Compound	Space group	System	Method	Remark	Result
reaction intermediate of RuF5 + AlCl3 → RuClF4 + AlCl2F (ligand exchange, gas phase)	-	quartet, with both the old and the new bonds, off the path	ωB97X-D3(BJ)	spin-contaminated	ruthenium–fluorine distance for the bond that the reaction cleaves 2.03 angstrom; MBO(Ru–F) for the bond broken during the reaction 0.38; aluminum–chlorine distance for the bond that the reaction cleaves 2.28 angstrom; MBO(Al–Cl) for the bond broken during the reaction 0.62; Ru–Cl distance (bond formed in the reaction) 2.37 angstrom; Ru–Cl Mayer BO (bond made in the reaction) 0.74
an N dangling bond (backed by two Si) near the interface of Si3N4 on the polar faces of GaN	-	2.4 Å into the amorphous Si3N4 from interface 2, the N face, (000-1), of GaN against Si3N4, total charge 0, reaction: N-H + H′2 → N-H′ + HH′	r2SCAN+rVV10	one path at one site in one model; an end point may not be fully relaxed; more than one step, with one saddle converged; not checked against measurements	backward barrier 1.16 eV
Ru (0001), bare	-	tetrakis(tert-butoxo)hafnium adsorbed on a full inhibitor layer of trimethoxy(propyl)silane (bound by Si(nPr)(OMe)3 → SiC6H15O3* + ½ H2; 1.9 per nm²), 1.57 nm² cell, gas at 10 Pa	transition-state theory on rev-vdW-DF2//r2SCAN+rVV10	not checked against measurements; with estimated vibrations	log10(equilibrium coverage) of the molecularly adsorbed species at 250 °C, as a fraction of sites and with reactions neglected -9.9
amorphous In-Zn mixed oxide with a molar In-to-Zn ratio of 1:1	-	Zn atom (bonded to 4 O; 2.54 Å from the defect) at an O vacancy holding two H (charge +2; as one H on metal and a hydroxyl; the missing O was bonded to 3 In and 1 Zn; nearest metals Zn at 1.9 Å, In at 2.2 Å, In at 2.2 Å, In at 2.7 Å and Zn at 3.3 Å)	LAK on r2SCAN geometries	such values missed their lab check; a learned potential made the glass; the structure isn't a minimum in HSE06	⁶⁷Zn quadrupolar coupling constant C_Q 10.0 MHz
gas-phase dissociative ionization e⁻ + AlMeCl2 → AlMeCl + Cl⁺ + 2 e⁻	-	-	CCSD(T)//ωB97X-D3(BJ)	not checked against measurements	minimum energy thermochemically required for the reaction at 0 K 18.02 eV
gas-phase dissociative electron attachment e⁻ + AsHEt → AsH⁻ + C2H5	-	-	ωB97M-V//ωB97X-D3(BJ)	not checked against measurements	minimum energy thermochemically required for the reaction at 0 K 1.35 eV
the gas-phase dissociative ionization e⁻ + Sb(vinyl) → Sb + C2H3⁺ + 2 e⁻	-	-	r2SCAN-D4//ωB97X-D3(BJ)	not checked against measurements	minimum energy thermochemically required for the reaction at 0 K 11.16 eV
gas-phase reaction Be(OiPr)2 → Be(OH)(OiPr) + propene	-	-	transition-state theory on ωB97M(2)//PBE0-D3(BJ)	not checked against measurements	log10 of the high-pressure-limit rate constant in s⁻¹ at 200 °C -15.9; log10 of the high-pressure-limit rate constant in s⁻¹ at 300 °C -10.7; log10 of the high-pressure-limit rate constant in s⁻¹ at 400 °C -7.1
wurtzite GaN	P63mc	interstitial Fe, charge +3, spin 5/2, about C3v symmetry, nucleus: Ga with 4 N at 1.93 to 2.02 Å, 4.21 Å from the atom with the most spin, mean of 3 alike	r2SCAN on HSE06 geometries	the isotropic part lacks core polarization; in a test radical the isotropic part was over 25% off the all-electron value	A$_{iso}$(⁶⁹Ga) 1.36 MHz; ⁶⁹Ga anisotropic hyperfine parameter b (A∥ = a + 2b) 0.80 MHz
AlN(0001) with 75% of the surface Al atoms bearing NH$_{2}$ and 25% bearing NH$_{3}$	-	reaction N-H* + Hf(NMe2)4 → N-Hf(NMe2)3* + HNMe2 (Hf(NMe2)4 = tetrakis(dimethylamido)hafnium), 1.00 nm² cell, gas at 10 Pa	transition-state theory on ωB97M-V//r2SCAN+rVV10	r2SCAN+rVV10 missed its lab check on sticking probabilities; crowded by its periodic images; includes a surface proton's move; the polar slab has an unscreened field	log10(r$_{net}$ / s⁻¹) per site at 150 °C, competing reactions neglected -2.8; log10(r$_{net}$ / s⁻¹) per site at 250 °C, competing reactions neglected -3.2; log10(r$_{net}$ / s⁻¹) per site at 350 °C, competing reactions neglected -3.5; log10(r$_{net}$ / s⁻¹) per site at 450 °C, competing reactions neglected -3.7
Mo-for-Ni substitution in amorphous Ni$_{60}$Nb$_{40}$	-	mean over sites	RPBE on r2SCAN geometries	not checked against measurements; a learned potential made the glass; only 2 sites gave a value	ΔE$_{sub}$, reference: bulk Mo, bulk Ni 1.04 eV
supported Mn_5 cluster on bare TiN(100)	-	unreacted with the surface	RPBE	the same calculation in r2SCAN+rVV10 missed its lab check	energy of the heaped or upright form less the flat-lying form -0.82 eV
amorphous SiO$_{2}$ with 4.1 OH per 100 Å² of surface	-	reaction O-H* + HfCl4 → O-HfCl3* + HCl at a full inhibitor layer of CF3COOH (bound by CF3COOH + OH* → C2O2F3* + H2O; 3.4 per nm²), less one molecule per cell,, 1.45 nm² cell	HSE06-D3(BJ)//r2SCAN+rVV10	not checked against measurements; one patch of a glass that a learned potential made; the slab has a lower form	TS energy relative to separated reactants -0.33 eV; E$_{a}$ from the adsorbed state 0.58 eV; ΔE$_{TS}$, inhibited minus uninhibited surface, each at its best site 0.40 eV; reaction energy from the separated reactants to the adsorbed products -0.45 eV; ΔE$_{rxn}$ (separated reactants → separated products) -0.46 eV
amorphous hydrogenated carbon (a-C:H) containing 36 at.% hydrogen (C$_{96}$H$_{54}$ model)	-	one HCl molecule, at one cell's bottleneck, in a ring of 24 C atoms, centred 1.65 Å from the nearest atom of the undisturbed glass, closest contact H to C 1.62 Å	r2SCAN on r2SCAN+rVV10 geometries	not checked against measurements; the glass is a bond-switching model; for the intact gas, which may also react with the glass; a lower path may be missing	E$_{TS}$ − E$_{gas}$ for permeation (TS: highest point of the easiest path through the glass, gas: free-gas reference state) 1.96 eV; diffusion barrier (highest point on the lowest-barrier path through the glass, relative to the lowest-energy site) 2.27 eV
F at the asymmetric 31° grain boundary (-5 -3 4)/(-3 2 1) in θ-CuAl2	-	lowest arrangement found, 3.63 solute atoms per nm²	r2SCAN + Landauer transport	this method missed its lab check on pure metals' clean boundaries; the solute changed the boundary's structure; may depend on the cell's size; may not be converged	solute contribution to the specific grain boundary resistance 0.328 fΩ m²; RA 1.33 fΩ m²; mean electron reflection probability for incidence from the ($\bar{5}$ $\bar{3}$ 4) grain 56.4 %; mean electron reflection probability for incidence from the ($\bar{3}$ 2 1) grain 55.0 %; ballistic Landauer conductance per unit area 0.4196 ×10¹⁵ S/m²
Si$_{30}$C$_{10}$O$_{55}$H$_{30}$ supercell representing OSG (SiCOH) with 1 terminal methyl per 3 Si	-	reaction Si-CH3 + HCl → Si-Cl + CH4 of one molecule with one Si-CH3 bond, at one 1.83 Å bond picked as typical, with the attacked Si bonded to 3 O and 1 C, and the leaving C to 3 H and 1 Si at angles of 110°, 110° and 112° to the bond	transition-state theory on r2SCAN+rVV10	not checked against measurements; the glass is a bond-switching model; may be several orders of magnitude too high; no tunnelling or back reaction	log10(k/s⁻¹) at 25 °C, with the molecule already next to the bond -17.8; log10(r/s⁻¹) for the per-bond rate r at 25 °C and an equilibrium gas pressure of 1 bar -24.3
a-SiBCN containing 8 at.% H (Si$_{28}$B$_{24}$N$_{54}$C$_{8}$H$_{10}$ cell)	-	reaction B-C + NH3 → B-NH2 + H-C of one molecule with one B-C bond, at one 1.57 Å bond picked as typical, with the attacked B bonded to 2 N and 1 C, and the leaving C to 2 B and 2 Si at angles of 108°, 113° and 114° to the bond	PBE0-D3(BJ) on r2SCAN+rVV10 geometries	the glass is a bond-switching model; this glass's gap and easiest reactions may be those of defects	computed electronic gap of the cell at k = 0 before the gas molecule enters 3.82 eV; computed Γ-point band gap of the supercell in the pre-reaction complex 4.50 eV; computed band gap E$_{g}$ at Γ for the transition structure 4.21 eV; computed E$_{g}$(Γ) of the product cell 4.42 eV
orthorhombic Si$_{2}$ON$_{2}$ (disilicon dinitride oxide)	Cmc2$_{1}$	substitutional aluminum on the silicon site	r2SCAN with HSE06 band edges	a further charge may be stable; this method missed its lab check	highest stable charge state 0.00 e; lowest thermodynamically stable charge state -1 e
amorphous In-Ga-Zn oxide (In:Ga:Zn = 2:3:1)	-	O atom (neighbours Ga at 1.90 Å (which has 3 O), Ga at 1.93 Å (5 O), In at 2.32 Å (3 O), In at 2.33 Å (5 O); 2.24 Å from the defect) at an O vacancy holding one H (charge -1; as H on metal; the missing O was bonded to 2 In and 1 Ga; nearest metals Ga at 1.8 Å, In at 2.2 Å, In at 2.2 Å, Ga at 3.4 Å and In at 3.5 Å)	LAK on r2SCAN geometries	such values missed their lab check; a learned potential made the glass; it may ionize in a larger cell; metals trap two of the electrons, and in HSE06 such forms are almost never as stable as charge +1; includes a lasting rearrangement of the glass	C_Q (e²qQ/h) of ¹⁷O 2.92 MHz; η (EFG) 0.10
bare (0001) surface of α-Al$_{2}$O$_{3}$	-	C atom (in CHO2; bonded to H and 2 O) of reacted HCOOH (split into CHO2 (on Al) and H (on O)), coverage 0.73 per nm²	PBEsol ΔSCF on r2SCAN+rVV10 geometries	other products may be lower; less sure, as electrons probably drifted into a level that the hole pulls down	E$_{B}$(C 1s) (adsorbate-free surface E$_{vac}$ = 0, calibrated to one experimental line) 293.35 eV
amorphous Ga-Zn mixed oxide with a molar Ga-to-Zn ratio of 5:1	-	O atom (bonded to 2 Ga and 1 Zn; 2.60 Å from the defect) at an O vacancy holding one H (charge -1; as H on metal; the missing O was bonded to 3 Ga; nearest metals Ga at 1.5 Å, Ga at 1.7 Å, Ga at 2.1 Å, Ga at 3.2 Å and Ga at 3.4 Å)	r2SCAN meta-GGA	such values missed their lab check; a learned potential made the glass; metals trap two of the electrons, and in HSE06 such forms are almost never as stable as charge +1	C_Q (e²qQ/h) of ¹⁷O 5.33 MHz; η (EFG) 0.31
rock salt GaN with Er on 25% of the cation sites	-	stress-free, one quasi-random Ga36Er12N48 cell	r2SCAN+rVV10	not checked against measurements	lattice parameter a 4.442 angstrom
gas-phase protolysis Rh(C2H4)2(acac) + HCl → Rh(C2H4)2Cl + Hacac	-	Hacac: acetylacetone (enol), acac: acetylacetonate	ωB97M-V//ωB97X-D3(BJ)	this method missed its lab check on transition metals' reaction enthalpies	H(products) − H(reactants) at 298 K 57.6 kJ/mol; ΔG of reaction at 100 °C and 1 bar 36.3 kJ/mol; ΔG of reaction at 200 °C and 1 bar 30.5 kJ/mol; ΔG of reaction at 300 °C and 1 bar 24.8 kJ/mol; ΔG of reaction at 400 °C and 1 bar 19.2 kJ/mol
Al/Ta co-doped orthorhombic Pbcn Hf$_{0.5}$Zr$_{0.5}$O$_{2}$ with 6.25% Al and 6.25% Ta on the cation sites	-	stress-free, one quasi-random Hf14Zr14Al2Ta2O64 cell	HSE06 on r2SCAN+rVV10 geometries	not checked against measurements	computed E$_{g}$ (counting any defect levels) 5.69 eV